Simulation summary

crystal; system; method; remark; result
silicon-rich hydrogenated amorphous silicon nitride (SiN:H) with 13% H (modelled as Si52N56H16); reaction Si-N + HCl → Si-Cl + H-N of one molecule with one Si-N bond, at one 1.76 Å bond picked for a low transition state, with the attacked Si bonded to 3 N and 1 Si, and the leaving N to 3 Si at angles of 106° and 117° to the bond, in the product; r2SCAN+rVV10; "the glass is a bond-switching model; the attacked bond doesn't fully break"; "distance of the departing nitrogen atom from the attacked silicon atom 2.01 Å; distance between the attacked Si and the Cl of the molecule 2.26 Å; internuclear distance r from the transferred H to the Cl of the attacking molecule 2.19 Å; N···H distance (leaving atom to transferred atom) 1.03 Å"
Si2N2O with an amorphous structure; reaction Si-N + CH3OH → Si-OCH3 + H-N of one molecule with one Si-N bond, at one 1.74 Å bond picked for a low product, with the attacked Si bonded to 1 O and 3 N, and the leaving N to 3 Si at angles of 115° and 121° to the bond, in the product; r2SCAN+rVV10; "a learned potential made the glass; the attacked bond doesn't fully break"; "distance of the departing nitrogen atom from the attacked silicon atom 1.97 Å; distance between the attacked Si and the O of the molecule 1.66 Å; internuclear distance r from the transferred H to the O of the attacking molecule 3.38 Å; N···H distance (leaving atom to transferred atom) 1.03 Å"
amorphous Si4O5N2; reaction Si-N + HBr → Si-Br + H-N of one molecule with one Si-N bond, at one 1.73 Å bond picked as typical, with the attacked Si bonded to 3 O and 1 N, and the leaving N to 3 Si at angles of 111° and 117° to the bond, in the product; r2SCAN+rVV10; "a learned potential made the glass; the attacked bond doesn't fully break"; "distance of the departing nitrogen atom from the attacked silicon atom 2.05 Å; distance between the attacked Si and the Br of the molecule 2.42 Å; internuclear distance r from the transferred H to the Br of the attacking molecule 2.42 Å; N···H distance (leaving atom to transferred atom) 1.03 Å"